DFT results

| crystal | symmetry | method | result |
|---|---|---|---|
| BrCu3F4 | #15 | r2SCAN meta-GGA | Br magnetic moment 0.08 μ_B |
| C18H16F4N2 | #2 | r2SCAN+rVV10 | effective mass of electrons 6.20 m_0 |
| Au2SSr6 | #58 | r2SCAN meta-GGA | electron occupation of the 5d subshell per gold atom 9.9; DOS-weighted average of E − E_F over occupied Au 5d states -4.87 eV; electron occupation of the 3p subshell per sulfur atom 5.5; DOS-weighted average of E − E_F over occupied S 3p states -4.00 eV |
| CoMgSi2 | #63 | r2SCAN meta-GGA | absorptive part ε_2 of the interband dielectric function averaged from 800 to 2500 nm 12 |